Simulation summary

InGaZnO₄ with an amorphous structure, H atom (neighbours Zn at 1.70 Å (which has 4 O), Ga at 1.86 Å (5 O); nearest O at 2.43 and 2.57 Å) at interstitial H (charge -1; as H on metal; nearest metals Zn at 1.7 Å, Ga at 1.9 Å, In at 3.0 Å, In at 3.3 Å and Zn at 3.4 Å) by LAK on r2SCAN geometries (remark: such values missed their lab check, which had only other elements; a learned potential made the glass; usually not the lowest form at this charge) -> ²H quadrupole coupling constant C_Q 0.038 MHz, EFG tensor asymmetry 0.84